amorphous InGaZnO4, In atom (neighbours O at 2.12, 2.13, 2.15, 2.19, 2.29 and 2.37 Å; nearest metal Ga at 3.08 Å; 3.29 Å from the defect) at interstitial H (charge 0; as H on metal; nearest metals Zn at 1.7 Å, Zn at 2.0 Å, Ga at 2.7 Å, Zn at 2.9 Å and In at 3.2 Å)
functional: r2SCAN
remark: a learned potential made the glass; this form is never the stable one in HSE06
net s spin on the atom (in its PAW sphere): -0.001 electrons
net p spin on the atom (in its PAW sphere): -0.001 electrons
net d spin on the atom (in its PAW sphere): 0.000 electrons